- Cl7 N1 P2 in No. 12: r2SCAN+D4 magnetic moment 0.0 μB per atom
- Li1 Rh3 Sr2 in No. 166: PBEsol (remark: the magnetic order is undecided) magnetic moment 0.0 μB per atom
- Cr1 F6 V1 in No. 148: r2SCAN+U magnetic moment 0.6 μB per atom
- manganese orthogermanate in No. 122: PBEsol magnetic moment 0.0 μB per atom
- La1 Mn6 O12 in No. 148: r2SCAN+U magnetic moment 1.1 μB per atom
- Ba3 F5 Mn1 Sb1 in No. 129: r2SCAN+U magnetic moment 0.0 μB per atom
- Cu2 O6 Tc1 Zn1 in No. 2: r2SCAN magnetic moment 0.0 μB per atom
- B1 Hf2 Pt3 Zr3 in No. 193: r2SCAN+rVV10 magnetic moment 0.0 μB per atom